Simulation summary

r2SCAN+rVV10 gives the reaction N-Zr(NMe2)3* + NH3 + NH3 → N-Zr(NH2)(NMe2)2* + HNMe2 + NH3 (co-reactant's ligand exchange; following N-H* + Zr(NMe2)4 → N-Zr(NMe2)3* + HNMe2; the grafted Zr is bonded to one NH and one NH2 of the surface) on β-Si3N4(0001) with 6.0 NH2 and 6.0 NH per nm² (1.50 nm² cell) a H-N distance at the transition state (a bond that the reaction forms, shorter of two) of 1.14 Å, a H-N distance at the transition state (a bond that the reaction forms, longer of two) of 1.49 Å, a saddle-point distance R(Zr···N) of the bond formed in the reaction of 2.32 Å, an interatomic N-H distance at the TS for the shorter of two bonds that break of 1.16 Å, an interatomic N-H distance at the TS for the longer of two bonds that break of 1.54 Å and a saddle-point distance R(Zr···N) of the bond broken in the reaction of 2.32 Å.
r2SCAN+rVV10 predicts that the reaction O-Zr(C5H5)(NMe2)2* + H2O → O-Zr(C5H5)(NMe2)(OH)* + HNMe2 (co-reactant's ligand exchange; following O-H* + ZrCp(NMe2)3 → O-Zr(C5H5)(NMe2)2* + HNMe2; the grafted Zr is bonded to two O and one OH of the surface) on (001) surface of monoclinic HfO2, hydroxylated with 7.6 bridging OH per nm² (cell area 1.06 nm²) has a saddle-point distance R(H···N) of the bond formed in the reaction of 1.94 Å, a saddle-point distance R(Zr···O) of the bond formed in the reaction of 2.36 Å, a saddle-point distance R(O···H) of the bond broken in the reaction of 0.98 Å, a saddle-point distance R(Hf···N) of the bond broken in the reaction of 2.37 Å and a saddle-point distance R(Zr···N) of the bond broken in the reaction of 2.77 Å.
r2SCAN+rVV10 predicts that the reaction O-H* + Si(NMe2)4 → O-Si(NMe2)3* + HNMe2 (first ligand exchange) on α-Al2O3(0001) bearing 15.3 bridging OH per nm² (hydroxylated) (cell area 1.37 nm²) has a saddle-point distance R(H···N) of the bond formed in the reaction of 1.05 Å, a saddle-point distance R(Si···O) of the bond formed in the reaction of 2.20 Å, a saddle-point distance R(O···H) of the bond broken in the reaction of 2.27 Å and a saddle-point distance R(Si···N) of the bond broken in the reaction of 1.91 Å.
r2SCAN+rVV10 gives the reaction O-H* + O-Co(iPr-amd)* → (O)2Co* + HiPr-amd (later ligand exchange; following O-H* + Co(iPr-amd)2 → O-Co(iPr-amd)* + HiPr-amd; the grafted Co is bonded to one O of the surface; iPr-amd = N,N'-diisopropylacetamidinato) on a-SiO2 surface, OH coverage 4.1 nm⁻² (1.45 nm² supercell) (remark: one patch of a glass that a learned potential made; the reference surface isn't in its lowest form) a TS distance between the H and N atoms that become bonded of 1.52 Å, a TS distance between the Co and O atoms that become bonded of 2.14 Å, a transition-state interatomic distance of the O–H bond broken in the reaction of 1.06 Å, a R(Co-N) in the transition-state geometry, shorter of the two bonds broken of 1.92 Å, a transition-state interatomic distance of the Co–N bond broken in the reaction, larger of two values of 2.25 Å and a lower bound on ν‡ (imaginary mode, absolute value) of 151 1/cm.